1. Ba6Sr8Ir (R-3, rhombohedral): r2SCAN meta-GGA theoretical bandgap 0.00 eV